Calculated properties

MgGa2SiAs4(010) surface (space group Pmn21) | r²SCAN+rVV10 | surface energy per unit area: 0.74 J m-2
CaCuNiO4(110) surface (space group Pnma) | r2SCAN | work function: 4.92 eV
cerium tantalate (CeTaO4) (space group P21/c) | r2SCAN (remark: the magnetic order is undecided) | highest magnetic moment on any atom: 0.93 μ_B | μ0M: 0.15 T | energy advantage of parallel spin alignment over the best alternative arrangement: 0.0 meV per magnetic atom
antifluorite lithium telluride (space group Fm-3m) | DD-r²SCANH with spin-orbit coupling | theoretical E_gap: 3.67 eV
β1-NiZn | r²SCAN-L | magnetization M: 0.00 Bohr magnetons per atom
Ca3SiO4Br2 (space group P-1) | r²SCAN+rVV10 | theoretical E_gap: 5.08 eV
InAlO3 (space group P63/mmc) | r²SCAN+rVV10 | mean linear thermal expansion coefficient at room temperature within the full quasi-harmonic approximation (r2SCAN): 5.1 ×10⁻⁶ K⁻¹ | fraction of the positive contribution to thermal expansion canceled by modes with negative Grüneisen parameters at room temperature (dispersion-corrected r2SCAN): 3 % | relaxation strength for thermoelastic damping at room temperature in r²SCAN with van der Waals corrections: 5.15 parts per thousand
aluminum diboride (AlB2) (space group P6/mmm) | r2SCAN | E_f: -0.04 eV/atom; vs expt.: formation enthalpy = -66.94 kJ/mol (298 K)
Tl2Pb2O3 (space group I213) | rev-vdW-DF2 | average volume per atom: 24.6 Å^3/atom
TiBeB (space group P63/mmc) | r2SCAN | average volume per atom: 9.7 Å^3/atom
Na7CN2 (space group C2/m) | r2SCAN | ωp (E ∥ b): 4.70 eV
Pb3In3Mo2S4 (space group P3m1) | r2SCAN | theoretical E_gap: 0.00 eV
stoiberite (Cu5V2O10) | r²SCAN+U, with HSE06's ε∞ | εs: 11.5
ruthenium tetraphosphide (RuP4) (space group C2/c), (10-3) slab | r2SCAN | surface energy per unit area: 1.32 J m-2
KBa3Ti2Nb2O12 (space group P-4m2) | r2SCAN | bulk elastic modulus: 175 GPa
Cd3Si6As8(100) surface (space group P4332) | r²SCAN+rVV10 | surface energy per unit area: 0.82 J m-2
HfTa6Al (space group Pm-3) | PBEsol | shear modulus: 53 GPa | Young's modulus E: 144 GPa
LiGa3N3H (space group P3m1), (11-20) surface | r2SCAN | surface energy per unit area: 1.71 J m-2
yttrium fluorosulfide (YSF) (space group P-6m2), (11-22) slab | r2SCAN | surface energy per unit area: 0.77 J m-2
MnPtO4 (space group P21/c) | r²SCAN+U | magnetization M: 0.00 Bohr magnetons per atom
Na3SbSe3 (space group P213) | r²SCAN+rVV10 | average volume per atom: 25.4 Å^3/atom
Ti2O3(TeO3) (space group P21/c) | r²SCAN+rVV10 | magnetization M: 0.00 Bohr magnetons per atom
ZnNiMnF6 (space group P42nm) | r²SCAN+U | average volume per atom: 11.9 Å^3/atom
SiS (space group Pnma), (110) surface | r²SCAN+D4 | surface energy per unit area: 0.26 J m-2